Calculations on ordered Sn0.5Ge0.5Se2 in I-4 (SL with (m, n) = (3, 3)) with MACE-MPA-0+D3(BJ) (machine-learned potential) yield a cell volume per atom of 28 Å³/atom.
With PET-OMAD-S (machine-learned potential), we obtain for AlGaSnBi2 in P4/nmm (SL with (m, n) = (1, 1)) a cell volume per atom of 26 Å³/atom.
With r2SCAN, we obtain for ordered Ba0.5Sr0.5FeCoP2 in C222 (SL with (m, n) = (1, 1)) a cell volume per atom of 17 Å³/atom.
With PBEsol, we obtain for PdNi3Ge2 in P4mm a cell volume per atom of 13 Å³/atom.